{"compound": "an isolated pair of neutral S and Sc atoms", "system": "lowest electronic state found, relative to the separate atoms", "method": "scalar-relativistic PBE0", "remark": "not checked against measurements", "interaction energy (0.45 Å apart) [eV]": 1017.4, "interaction energy (0.5 Å apart) [eV]": 765.0, "interaction energy (0.6 Å apart) [eV]": 462.9, "interaction energy (0.7 Å apart) [eV]": 299.8, "interaction energy (0.8 Å apart) [eV]": 193.1, "interaction energy (0.9 Å apart) [eV]": 120.1}
{"compound": "Si(111) with every top Si atom bearing a single H", "system": "etch step (*Si)SiCl3 + HCl(g) → *SiH + SiCl4(g) (HCl breaking the last Si-Si back bond), 1.15 nm² cell", "method": "ωB97M-V//r2SCAN+rVV10 with a CCSD(T) cluster correction", "remark": "not checked against measurements", "adsorption energy before reaction (negative if bound) [eV]": -0.20, "reaction energy (from the separated reactants to the separated products) [eV]": -0.39, "reaction energy (from the separated reactants to the adsorbed products, before desorption) [eV]": -0.61, "desorption energy of the gaseous product [eV]": 0.23}
{"compound": "slab model of the monoclinic ZrO2 (-111) surface (P21/c, free-standing, 6 cation layers)", "system": "bare, doped with 1 La for Zr and 1 interstitial H per 44 Å² cell, dopants in the second cation layer", "method": "LDA on r2SCAN+rVV10 geometries", "remark": "not checked against measurements", "solution energy (taking up hexagonal La2O3 and H2O and giving off monoclinic ZrO2) [eV per La]": 0.359, "change on doping in the vacuum-level step (face near the dopants minus far face) [eV]": 0.57}
{"compound": "K + Ti system (two neutral atoms in free space)", "system": "lowest electronic state found, spin-unrestricted", "method": "scalar-relativistic CCSD(T)", "remark": "unlike r2SCAN's", "net number of unpaired spins (0.3 Å apart)": 1}
{"compound": "rhombohedral antimony telluride", "system": "Zr on the Sb site (Zr_Sb), with the pure elements as reservoirs", "method": "rev-vdW-DF2 with HSE06 band edges", "remark": "an unsure finite-size correction; not checked against measurements", "formation energy with Fermi level in mid gap [eV]": -1.76, "most stable charge with Fermi level in mid gap [e]": 1}
{"compound": "IGZO", "space_group": "P2/m", "system": "F on the O site neighboring Li on the Zn site (F_O–Li_Zn), Ga and Zn ordered in rows, charge +1, spin 1/2, on the O site with 3 In and 1 Zn at a mean 2.12 Å, about Cs symmetry, nucleus: Li with 4 O at 1.90 to 2.13 Å and 1 F at 2.08 Å, part of the defect, 2.13 Å from the atom with the most spin", "method": "r2SCAN on HSE06 geometries", "isotropic ⁷Li hyperfine coupling a [MHz]": -1.36, "axial ⁷Li hyperfine coupling b (A∥ = a + 2b) [MHz]": 1.61, "quadrupole coupling eQVzz/h of ⁷Li [MHz]": 0.15, "net spin on the atom (in its Voronoi cell) [electrons]": -0.003}
{"compound": "six-coordinated surface site of GaF3(01-12)", "system": "reaction Ga* + F* + Sn(acac)2(g) → Ga(acac)* + SnF(acac)(g) at a top Ga atom (originally bonded to 6 F), 2.01 nm² cell", "method": "HSE06-D3(BJ)//r2SCAN+rVV10", "remark": "not checked against measurements", "reaction energy of the ligand's uptake [eV]": -1.39}
{"compound": "atomic H adsorbed on bare NiAl(110)", "system": "coverage 1.08 per nm²", "method": "vdW-DF2", "remark": "the same calculation in r2SCAN+rVV10 missed its lab check", "adsorption energy (negative if bound) [eV]": -2.45, "adsorption energy (against half a free H2 molecule) [eV]": 0.00}
{"compound": "unsupported (010) thin film of β-phase (C2/m) Ga2O3 with a thickness of 9 cation layers", "system": "indexed on a 12.2 × 3.0 × 5.8 Å cell, bare", "method": "r2SCAN+rVV10", "remark": "not checked against measurements; the k-mesh can miss a band edge", "ionisation energy (mean of both faces) [eV]": 6.75, "electron affinity (mean of both faces) [eV]": 4.87, "calculated band gap (counting any surface states) [eV]": 1.89}
{"compound": "amorphous SiO2 film surface with an areal OH density of 4.1/nm²", "system": "bis(ethylcyclopentadienyl)ruthenium adsorbed on a full inhibitor layer of (diethylamino)trimethylsilane (bound by SiMe3(NEt2) + H* → SiC3H9* + C4H11N; 2.8 per nm²), 1.45 nm² cell", "method": "HSE06-D3(BJ)//r2SCAN+rVV10", "remark": "not checked against measurements; one patch of a glass that a learned potential made; the slab has a lower form", "molecular adsorption energy (negative if bound) [eV]": -0.65}
{"compound": "gaseous SiCl4(NHMe2)", "system": "name: tetrachloro(dimethylamine)silicon", "method": "ωB97M-V//ωB97X-D3(BJ)", "Cl 3p share of the extra electron's orbital in the relaxed anion [%]": 36, "Si 3s share of the extra electron's orbital in the relaxed anion [%]": 33, "Si 3p share of the extra electron's orbital in the relaxed anion [%]": 17, "N 2p share of the extra electron's orbital in the relaxed anion [%]": 5, "share of the extra electron's orbital in the relaxed anion that lies outside the free atoms' occupied shells [%]": 5, "root-mean-square radius of the extra electron's orbital in the relaxed anion [Å]": 2.2}
{"compound": "aqueous [CdCl2(OH)(H2O)2]⁻", "system": "trigonal bipyramidal, singlet", "method": "ωB97M-V/SMD//B3LYP-D4 with 12 explicit outer waters", "total intrinsic atomic orbital charge on the outer waters [e]": -0.29}
{"compound": "bare noncrystalline HfO2", "system": "reaction [C2H6N]* + MoO2Cl2 → Cl* + [C2H6N]MoO2Cl at a full inhibitor layer of (dimethylamino)trimethylsilane (bound by SiMe3(NMe2) → SiC3H9* + C2H6N*; 0.8 per nm²), 1.19 nm² cell, gas at 10 Pa", "method": "transition-state theory on HSE06-D3(BJ)//r2SCAN+rVV10", "remark": "not checked against measurements; from a constrained structure, not a true saddle; in the adsorbed product the ligand only bridges to the surface; one patch of a glass that a learned potential made; with estimated vibrations", "log10 of the net rate per site in s⁻¹, ignoring competing reactions (250 °C)": 0.1, "log10 of the net rate per site in s⁻¹, ignoring competing reactions (400 °C)": 2.3, "log10 of the net rate per site in s⁻¹, ignoring competing reactions (550 °C)": 2.0}
{"compound": "w-AlN:Er with Er at 8.33% of cation sites", "system": "stress-free, one quasi-random Al44Er4N48 cell", "method": "r2SCAN+rVV10", "density [g/cm³]": 4.025, "effective polar phonon frequency (perpendicular to c) [cm-1]": 643, "effective polar phonon frequency (along c) [cm-1]": 574}
{"compound": "gas-phase ligand exchange Rh(acac)(cod) + Al(CH3)3 → Rh(CH3)(cod) + Al(acac)(CH3)2", "system": "acac: acetylacetonate, cod: 1,5-cyclooctadiene", "method": "PW6B95-D3(BJ)//ωB97X-D3(BJ)", "remark": "not checked against measurements; one step's saddle wasn't found in DFT", "transition-state enthalpy at 298 K (relative to the separated reactants, singlet path, step 2 of 2) [kJ/mol]": -91.2}
{"compound": "Ti-alloyed polar Pca2₁ ZrO2 with Ti on 6.25% of cation sites", "system": "(111) film at -3% biaxial strain, one quasi-random Zr30Ti2O64 cell, uniform polarization reversal with the polar and spacer layers swapping roles", "method": "DFT (r2SCAN)", "remark": "not checked against measurements", "switching barrier [meV per formula unit]": 17.6, "energy of the reversed state relative to the start, with the dopants left in place [meV per formula unit]": 0.0, "spontaneous polarization (half the charge switched along c) [μC/cm²]": 59.1}
{"compound": "Ta at the coincidence interface of Ru(0001) with β-Si3N4(0001)", "system": "one solute atom per 1.58 nm², matched at 25:3 surface cells, rotated by 30°, Si3N4 strained by 2.6% and 2.6%", "method": "RPBE", "remark": "not checked against measurements; an idealized interface, with no sites tried inside the Si3N4", "segregation energy from a substitutional site in bulk Ru (negative if bound) (most stable site) [eV]": -1.06}
{"compound": "one Kr atom on free-standing graphene with a six-atom hole (one ring)", "system": "in its physisorption well", "method": "r2SCAN+rVV10", "distance from the sheet's mid-plane [Å]": 2.38, "lateral distance from the defect's centre [Å]": 0.01, "Bader charge of Kr [e]": 0.00, "shortest distance from the guest Kr to the sheet's C [Å]": 3.77, "largest displacement of an atom of the sheet [Å]": 0.02, "net spin moment [μB]": 0.00}
{"compound": "carbon", "space_group": "Fd-3m", "system": "substitutional F (F_C), in its lowest form at each charge", "method": "hybrid DFT (HSE06)", "change in formation energy at a hydrostatic volume change of -1.5% (charge -1, Fermi level at the valence band top) [meV]": 318, "change in formation energy at a hydrostatic volume change of +1.5% (charge -1, Fermi level at the valence band top) [meV]": -315, "change in formation energy at -2% biaxial strain in the (001) plane in the most favourable orientation (charge -1, Fermi level at the valence band top) [meV]": 547, "change in formation energy at +2% biaxial strain in the (001) plane in the most favourable orientation (charge -1, Fermi level at the valence band top) [meV]": -1037, "change in formation energy at -1% strain under uniaxial stress along [110] in the most favourable orientation (charge -1, Fermi level at the valence band top) [meV]": 68, "change in formation energy at +1% strain under uniaxial stress along [110] in the most favourable orientation (charge -1, Fermi level at the valence band top) [meV]": -304}
{"compound": "O-vacancy defect near the interface of an amorphous Al2O3 film on amorphous InGaZnO4", "system": "2.4 Å into the amorphous InGaZnO4 from interface 1, total charge +1, reaction: H in the O vacancy → the vacancy + H on a nearby anion", "method": "HISS + transition-state theory with a kT/h prefactor", "remark": "one path at one site in one model; the products have a lower arrangement; not checked against measurements", "log10 of the zero-point-corrected reverse rate per second (at 125 °C)": -2.2, "log10 of the zero-point-corrected reverse rate per second (at 400 °C)": 4.2}
{"compound": "4H-silicon carbide", "space_group": "P6_3mc", "system": "C antisite on the Si site neighboring an interstitial H atom (C_Si–H_i), on the quasi-cubic site of Si, net spin 1 μB at charge 0 and 0 μB at charge -1", "method": "DD-r2SCAN", "remark": "such barriers missed their lab check, and real ones can be far lower", "classical capture barrier from the configuration-coordinate curves (electron capture at charge 0) [eV]": 0.09, "Marcus capture barrier (electron capture at charge 0) [eV]": 0.00, "Marcus capture barrier (hole capture at charge -1) [eV]": 1.67}
{"compound": "H3PO4-aided reaction of Si(OH)2F-NHSiH3 (SiN cluster model) with liquid water to break the Si-N bond", "system": "3 further explicit waters, etchant at 1 mol/L, associative path", "method": "ωB97M-V/C-PCM//B3LYP-D4", "remark": "this method missed its lab check", "Gibbs energy of the reactant complex relative to the separated reactants (25 °C) [kJ/mol]": 39.0, "Gibbs energy of the first transition state relative to the separated reactants (Si-O forms, 25 °C) [kJ/mol]": 34.9, "Gibbs energy of the first intermediate relative to the separated reactants (adduct, 25 °C) [kJ/mol]": 36.7, "Gibbs energy of the second transition state relative to the separated reactants (H transfer, 25 °C) [kJ/mol]": 42.7, "Gibbs energy of the second intermediate relative to the separated reactants (adduct, 25 °C) [kJ/mol]": 40.2, "Gibbs energy of the third intermediate relative to the separated reactants (adduct, 25 °C) [kJ/mol]": 15.3}
{"compound": "gas-phase dissociation SiH(vinyl)⁻ → SiH⁻ + C2H3", "method": "ωB97M-V//ωB97X-D3(BJ)", "remark": "not checked against measurements", "dissociation energy at 0 K [eV]": 3.42}
{"compound": "clean (111) surface of iridium", "system": "C atom (bonded to 3 H and C) of intact adsorbed acetic acid, coverage 0.98 per nm²", "method": "r2SCAN on r2SCAN+rVV10 geometries", "Bader charge of C (ground state) [e]": 0.01}